With PBEsol, with HSE06's band energies, we obtain for rosiaite-type CaSb2O6 (carriers: electrons) an electron density-of-states effective mass (HSE06) of 0.41 m₀.